Computed values

According to rev-vdW-DF2, the reaction CH3CHCH2* → CH2CHCH2* + H* on Si-terminated PtSi(011) (axes b < a < c) precovered with 12.7 Pt per nm² (1.58 nm² cell) (remark: the layer has a lower arrangement that the search missed; the surface itself rearranges; counts from the reactant's rearranged layer; the layer is metastable) has a C-H bond length in the transition state (breaking bond) of 1.56 Å, a ν_imag of the transition state (magnitude, slab frozen) of 969 cm-1, a net adsorbate charge at the transition state from Bader analysis of 0.11 e and a ΔE_ZPE‡ for the forward reaction of -0.15 eV.
At the G₀W₀@r2SCAN + r2SCAN+rVV10 relaxation energies level, the point defect Ta_Sb in monoclinic BiSbTe3 (P2/m) (atomically ordered alloy) (remark: an unsure finite-size correction; spin-orbit coupling matters here, and is left out; less sure for a partly filled d or f shell; a charge may not be stable; not converged with the cell's size; not checked against measurements) shows an E(2+/+) - E_VBM of 0.50 eV.
At the rev-vdW-DF2 level, the reaction AlH2(CH2CHCH2)* → AlH2* + CH2CHCH2* on Al-terminated Ni2Al3(10-11) (remark: this method missed its lab check; the barrier may be too low, as DFT didn't follow the whole path) shows an ETS − EIS, with the adsorbed reactant as initial state of 0.38 eV and a saddle-point energy with respect to the gaseous reactant of -2.28 eV.
According to r²SCAN, an In atom (with a share of the trapped electrons; neighbours O at 2.12, 2.14, 2.30 and 2.37 Å; nearest metal In at 2.87 Å; 1.69 Å from the defect) at an O vacancy with one H 4.0 Å away (charge -1; as H on metal; the missing O was bonded to 2 In and 2 Zn; the metals nearest to the vacant site are In at 1.3 Å, In at 1.7 Å, In at 2.8 Å, Zn at 3.8 Å and Ga at 3.8 Å) in non-crystalline In–Ga–Zn oxide with [In]:[Ga]:[Zn] = 3:1:2 (remark: not checked against measurements; a learned potential made the glass; metals trap two of the electrons, and in HSE06 such forms are almost never as stable as charge +1; without the cell's charged background, about 0.2 eV higher per unit of positive charge; with the core hole its sign may differ) has an initial-state indium 1s core-electron binding energy minus its mean value in the film without defects of 0.20 eV and a defect-induced initial-state shift in the In 1s binding energy of the same atom of 0.45 eV.
According to r2SCAN + T-matrix, Be on Zn's site in zinc-blende ZnSe (F-43m) (neutral) (remark: not checked against measurements; a lower structure may have been missed; this charge state may not be the stable one) has a lowest resonance frequency in phonon scattering from the phase shifts, including broad resonances of 3.1 THz.
According to rev-vdW-DF2//r2SCAN+rVV10, the ligand transfer F* + AlCl(CH3)2 → CH3* + AlFCl(CH3), which hands CH3 to a top Hf atom (originally bonded to 5 F and 3 O) on F-terminated m-HfO2(-111) (18.3 F nm⁻²) (1.31 nm² surface cell) (remark: not checked against measurements; the starting site has a lower form; the surface is metastable, as it has a lower form) has an energy of the most strongly bound state found relative to the separated reactants of -1.52 eV.
At the r²SCAN level, B-La codoped zincblende AlN with 4.17% and 4.17% of the cations replaced, respectively (cell and ions relaxed to zero stress, single Al44B2La2N48 SQS cell) (remark: not checked against measurements) shows a cell parameter a of 4.391 Å.
At the r2SCAN ΔSCF on r2SCAN+rVV10 geometries level, a C atom (bonded to H and 2 C, and to W of the surface; one of 2 alike) of intact adsorbed PhSH on bare W(110) slab (adsorbed at a surface density of 0.88 × 10¹⁴ per cm²) (remark: not checked against measurements; at best metastable, as a reacted form is lower) shows a core-level C 1s binding-energy shift (relative to C bonded to H and 2 C in gaseous PhSH, C-C 1.39 Å, the higher in binding energy of 2 such, after adding the adsorbate-free surface's work function) of -1.53 eV, an initial-state part of the C 1s shift (relative to C bonded to H and 2 C in gaseous PhSH, C-C 1.39 Å, the higher in binding energy of 2 such, after adding the adsorbate-free surface's work function) of 1.23 eV and a final-state (screening) part of the C 1s shift (relative to C bonded to H and 2 C in gaseous PhSH, C-C 1.39 Å, the higher in binding energy of 2 such, after adding the adsorbate-free surface's work function) of -2.76 eV.
At the HSE06 level, the V_Ga–H_i complex in monoclinic Ga2O3 (Ga site type: 4 × O at mean 1.84 Å, spin polarization 1 μB at q = -1 and 0 μB at q = -2, metastable minimum used for q = -1) (remark: the host also self-traps holes; such energies were too low in their lab check) shows a classical (Franck-Condon) emission energy for radiative hole capture at charge -2 of 0.44 eV and a vertical photoionization energy for hole emission from charge state -1 of 2.88 eV.
At the PBEsol on HSE06 geometries level, the point defect Cd_Si in zinc-blende SiGe (an ordered alloy, charge 0, spin 1, about C3v symmetry, nucleus: Ge with 4 Si at 2.40 to 2.41 Å, 3.81 Å from the atom with the most spin, mean of 6 alike) (remark: the ground state is unsure; probably depends on the cell's size; the isotropic part lacks core polarization) shows an isotropic component of the germanium-73 hyperfine tensor of -2.12 MHz and a ⁷³Ge dipolar hyperfine constant T (A∥ = a_iso + 2T) of -0.84 MHz.
At the HSE06 ΔSCF on r2SCAN+rVV10 geometries level, a Cl atom (in Cl2OS; bonded to S; Cl-S 2.06 Å) of reacted SOCl2 (turned into CH3Cl2OS (with CH3 from the slab, on Si)) on α-cristobalite SiO2(101) surface with 2.4 OSi(CH3)3 and 2.4 OH groups per nm² (adsorbed at a surface density of 0.61 × 10¹⁴ per cm²) (remark: not checked against measurements; one of several forms of this termination; other products may be lower; less sure, as electrons probably drifted into a level that the hole pulls down) shows a Cl 2p3/2 binding energy shift relative to Cl bonded to S in gas-phase SOCl2 of -1.43 eV.
According to r²SCAN, a Ga atom (bonded to 4 O; to 5 O without the defect; 2.15 Å from the defect) at an O vacancy (charge +2; the missing O was bonded to 2 In and 2 Ga; nearest metals In at 2.1 Å, Ga at 2.2 Å, In at 2.2 Å, Ga at 2.5 Å and Ga at 3.7 Å) in a-In-Ga-O (cation ratio In:Ga = 2:1) (remark: such values missed their lab check; a learned potential made the glass) has a ⁷¹Ga C_Q of 19.4 MHz and a quadrupolar asymmetry of 0.35.